Simulation summary

According to r²SCAN ΔSCF on r²SCAN+rVV10 geometries, a surface Si atom (bonded to 3 Si, and to Hf of the adsorbate; 0.3 Å below the adsorbate-free surface's top heavy atom) beside the adsorbed product of the step Hf(NEtMe)4 → Hf(NEtMe)3* + NEtMe* on bare Si(100), with buckled dimers (p(2×2)) (coverage 0.85 per nm²) (remark: its lab check passed, but had no case like this; the product may have lower forms) has a Si 2p3/2 BE (vs. E_vac of the adsorbate-free surface, one-point calibration to experiment) of 104.00 eV, a Si 2p3/2 core-level shift with respect to the substrate line of -0.25 eV, an initial-state contribution to the substrate-referenced silicon 2p3/2 binding-energy shift of -0.22 eV and a final-state contribution to the Si 2p3/2 core-level shift relative to the substrate peak of -0.03 eV.